| formula | symmetry | functional | interband ε<sub>2</sub> at 3 eV | interband ε<sub>2</sub> at 5 eV |
|---|---|---|---|---|
| LaPdAs | P-6m2 | r2SCAN | 13 | 10 |